{"compound": "CaCu2ZrS4", "space_group": "No. 23", "system": "P = 3 GPa", "method": "DFT-HSE06", "strong-absorption onset (α = 10 μm⁻¹) [eV]": 2.257, "R(589 nm) [%]": 29.66, "n at 589 nm": 3.359, "Im(ñ) at 589 nm": 0.315, "n at 193 nm": 2.171, "Im(ñ) at 193 nm": 1.891}
{"compound": "SbN9", "space_group": "No. 148", "method": "evGW0@r2SCAN", "strong-absorption onset (α = 10 μm⁻¹) [eV]": 5.947, "R(589 nm) [%]": 11.07, "n at 589 nm": 1.997, "Im(ñ) at 589 nm": 0.000, "n at 193 nm": 3.482, "Im(ñ) at 193 nm": 0.622}
{"compound": "MgZnBiSbN4", "space_group": "Pc", "system": "+2% biaxial strain in the (001) plane, other dimensions held", "method": "DFT-PBEsol", "strong-absorption onset (α = 10 μm⁻¹) [eV]": 1.581, "R(589 nm) [%]": 25.81, "n at 589 nm": 2.584, "Im(ñ) at 589 nm": 1.042, "n at 193 nm": 2.036, "Im(ñ) at 193 nm": 1.668}
{"compound": "BaAl2ZrO6", "space_group": "R-3", "method": "revTPSS", "strong-absorption onset (α = 10 μm⁻¹) [eV]": 5.041, "R(589 nm) [%]": 9.711, "n at 589 nm": 1.905, "Im(ñ) at 589 nm": 0.000, "n at 193 nm": 2.101, "Im(ñ) at 193 nm": 0.499}
{"compound": "LaLu2TaO7", "space_group": "Cmcm", "system": "+0.75% biaxial strain in the (001) plane", "method": "r2SCAN0", "strong-absorption onset (α = 10 μm⁻¹) [eV]": 6.906, "R(589 nm) [%]": 10.59, "n at 589 nm": 1.965, "Im(ñ) at 589 nm": 0.000, "n at 193 nm": 2.429, "Im(ñ) at 193 nm": 0.005}
{"compound": "ordered HfSi0.5Ge0.5O4", "space_group": "No. 119", "method": "SCAN+rVV10", "strong-absorption onset (α = 10 μm⁻¹) [eV]": 6.269, "R(589 nm) [%]": 10.88, "n at 589 nm": 1.985, "Im(ñ) at 589 nm": 0.000, "n at 193 nm": 2.887, "Im(ñ) at 193 nm": 0.349}
{"compound": "Ca2AgCuS2F2", "space_group": "No. 115", "method": "DFT-HSE06", "strong-absorption onset (α = 10 μm⁻¹) [eV]": 4.255, "R(589 nm) [%]": 15.19, "n at 589 nm": 2.277, "Im(ñ) at 589 nm": 0.000, "n at 193 nm": 2.385, "Im(ñ) at 193 nm": 1.144}
{"compound": "Ca4Zr3O10", "space_group": "I4/mmm", "system": "on the lattice of Sr4Zr3O10", "method": "DFT-r2SCAN", "strong-absorption onset (α = 10 μm⁻¹) [eV]": 4.660, "R(589 nm) [%]": 12.27, "n at 589 nm": 2.078, "Im(ñ) at 589 nm": 0.000, "n at 193 nm": 2.129, "Im(ñ) at 193 nm": 1.484}
{"compound": "orthorhombic silver aluminum oxide", "system": "biaxial ε∥ = +0.5%, (001) plane", "method": "DFT-PBEsol", "strong-absorption onset (α = 10 μm⁻¹) [eV]": 3.575, "R(589 nm) [%]": 13.58, "n at 589 nm": 2.150, "Im(ñ) at 589 nm": 0.168, "n at 193 nm": 2.090, "Im(ñ) at 193 nm": 0.885}
{"compound": "Al2GeS", "space_group": "No. 122", "system": "P = 4 GPa", "method": "TASK", "strong-absorption onset (α = 10 μm⁻¹) [eV]": 3.162, "R(589 nm) [%]": 24.81, "n at 589 nm": 2.985, "Im(ñ) at 589 nm": 0.000, "n at 193 nm": 1.980, "Im(ñ) at 193 nm": 2.276}
{"compound": "alpha-tin monoselenide", "system": "+3.6% shear deformation between [100] and [010]", "method": "DD-RSH-CAM", "strong-absorption onset (α = 10 μm⁻¹) [eV]": 1.611, "R(589 nm) [%]": 47.40, "n at 589 nm": 4.878, "Im(ñ) at 589 nm": 1.596, "n at 193 nm": 1.025, "Im(ñ) at 193 nm": 2.337, "lab value": "unstrained SnSe (Pnma): refractive index = 3.595 (long-wavelength limit, n infinity)"}
{"compound": "MoO3", "space_group": "Cc", "method": "DFT-r2SCAN", "strong-absorption onset (α = 10 μm⁻¹) [eV]": 3.456, "R(589 nm) [%]": 21.04, "n at 589 nm": 2.695, "Im(ñ) at 589 nm": 0.000, "n at 193 nm": 1.070, "Im(ñ) at 193 nm": 1.214, "lab value": "MoO3 (Pnma): refractive index = 2.3"}
{"compound": "SrN6", "space_group": "No. 11", "method": "OFR2", "strong-absorption onset (α = 10 μm⁻¹) [eV]": 4.285, "R(589 nm) [%]": 13.69, "n at 589 nm": 2.175, "Im(ñ) at 589 nm": 0.000, "n at 193 nm": 0.488, "Im(ñ) at 193 nm": 1.659}
{"compound": "hexagonal molybdenum disilicide", "system": "-1.5% strain along [11-20], no Poisson relaxation", "method": "DFT-r2SCAN", "strong-absorption onset (α = 10 μm⁻¹) [eV]": 1.365, "R(589 nm) [%]": 55.08, "n at 589 nm": 5.588, "Im(ñ) at 589 nm": 2.522, "n at 193 nm": 2.538, "Im(ñ) at 193 nm": 3.664, "lab value": "unstrained MoSi2 (C11b, I4/mmm): refractive index = 4.755 (single crystal, at 590.4 nm, along c, ellipsometry)"}
{"compound": "RbLiGeF6", "space_group": "No. 149", "system": "biaxial ε∥ = +2%, (11-20) plane", "method": "DFT-HSE06", "strong-absorption onset (α = 10 μm⁻¹) [eV]": 9.447, "R(589 nm) [%]": 2.019, "n at 589 nm": 1.331, "Im(ñ) at 589 nm": 0.000, "n at 193 nm": 1.384, "Im(ñ) at 193 nm": 0.000}
{"compound": "Sn3Pb5O8", "space_group": "I4mm", "method": "DFT-PBEsol", "remark": "doubtful", "strong-absorption onset (α = 10 μm⁻¹) [eV]": 2.558}
{"compound": "rhombohedral Ba2BiTaO6", "system": "P = 6 GPa", "method": "evGW0@PBEsol", "strong-absorption onset (α = 10 μm⁻¹) [eV]": 4.213, "R(589 nm) [%]": 14.83, "n at 589 nm": 2.252, "Im(ñ) at 589 nm": 0.000, "n at 193 nm": 2.792, "Im(ñ) at 193 nm": 1.178}
{"compound": "Pb4SnS3Se2", "space_group": "No. 139", "method": "DFT-HSE06", "strong-absorption onset (α = 10 μm⁻¹) [eV]": 1.665, "R(589 nm) [%]": 45.66, "n at 589 nm": 4.854, "Im(ñ) at 589 nm": 1.208, "n at 193 nm": 0.857, "Im(ñ) at 193 nm": 1.735}
{"compound": "LiAg2Cl3", "space_group": "No. 65", "method": "DFT-r2SCAN", "strong-absorption onset (α = 10 μm⁻¹) [eV]": 4.001, "R(589 nm) [%]": 12.14, "n at 589 nm": 2.070, "Im(ñ) at 589 nm": 0.000, "n at 193 nm": 1.901, "Im(ñ) at 193 nm": 0.666}
{"compound": "CdSnMg2O4", "space_group": "No. 25", "method": "DFT-r2SCAN", "strong-absorption onset (α = 10 μm⁻¹) [eV]": 1.657, "R(589 nm) [%]": 18.80, "n at 589 nm": 2.329, "Im(ñ) at 589 nm": 0.624, "n at 193 nm": 1.789, "Im(ñ) at 193 nm": 0.993}
{"compound": "Pb3CdSe4", "space_group": "No. 38", "system": "P = 1 GPa", "method": "rev-vdW-DF2", "strong-absorption onset (α = 10 μm⁻¹) [eV]": 1.380, "R(589 nm) [%]": 50.96, "n at 589 nm": 4.877, "n at 193 nm": 1.012, "Im(ñ) at 193 nm": 1.717}
{"compound": "cubic antiperovskite Ca3GeO", "space_group": "No. 221", "system": "biaxial ε∥ = +2%, (001) plane", "method": "DFT-HSE06", "strong-absorption onset (α = 10 μm⁻¹) [eV]": 1.612, "R(589 nm) [%]": 35.34, "n at 589 nm": 3.542, "Im(ñ) at 589 nm": 1.131, "n at 193 nm": 0.885, "Im(ñ) at 193 nm": 1.366}
{"compound": "MoZrTi2O8", "space_group": "P422", "method": "DFT-r2SCAN", "strong-absorption onset (α = 10 μm⁻¹) [eV]": 3.606, "R(589 nm) [%]": 20.11, "n at 589 nm": 2.618, "Im(ñ) at 589 nm": 0.139, "n at 193 nm": 2.615, "Im(ñ) at 193 nm": 1.920}
{"compound": "Ge2Bi2S5", "space_group": "No. 164", "system": "biaxial ε∥ = +2.4%, (0001) plane", "method": "r2SCANh", "strong-absorption onset (α = 10 μm⁻¹) [eV]": 1.828, "R(589 nm) [%]": 47.81, "n at 589 nm": 5.331, "Im(ñ) at 589 nm": 0.883, "n at 193 nm": 0.769, "Im(ñ) at 193 nm": 1.985}